SCAN run on AuCl, 2D sheet, both in-plane lattice constants changed by -1% (remark: doubtful: the differences between the cells may be largely numerical noise or rounding) finished: electron effective mass = 3.04 m_e
PBEsol run on Zn₇MgO₈ [P3m1], biaxial ε_∥ = -3%, (0001) plane finished: strain normal to the (0001) plane = 2.963 %
PBEsol0 run on W₂InNaO₈ [P2] (remark: doubtful: it includes the strain energy of another functional's geometry) finished: energy relative to the P2/c order with 0% unlike pairs = 7.516 meV/atom
PBEsol run on Sn4SiGe3 [P3m1], +3% biaxial strain in the (0001) plane finished: strain normal to the (0001) plane = -1.548 %